Crystal, Space group, Case, Theory, Theoretical smallest direct gap [eV]
Cs3Rb2CuSb2, R-3m, +4.5% shear strain between [0001] and [11-20], HSE, 1.879